{"formula": "Zn₂OSe", "sg": "I4̄2d", "xc": "PBEsol", "CBM effective mass [mₑ]": 0.09}
{"formula": "YSc₂AlN₄", "sg": "Pmmm", "xc": "TASK", "CBM effective mass [mₑ]": 0.32}
{"formula": "InAt₃", "sg": "C2/m", "xc": "rVV10", "remark": "doubtful", "CBM effective mass [mₑ]": 0.08}
{"formula": "MgAl2GeN4", "sg": "I-42m", "xc": "PBEsol", "CBM effective mass [mₑ]": 0.32}
{"formula": "BaRa₂PbF₈", "sg": "P4/mmm", "xc": "r²SCAN", "CBM effective mass [mₑ]": 0.99}
{"formula": "BeCd₄S₅", "sg": "I4̄", "xc": "PBEsol", "CBM effective mass [mₑ]": 0.16}
{"formula": "Zn₅Se₄Te", "sg": "R3m", "xc": "TASK", "CBM effective mass [mₑ]": 0.16}
{"formula": "Cs₂Al₂SeS₃", "sg": "Pm", "xc": "r2SCAN+D4", "CBM effective mass [mₑ]": 0.38}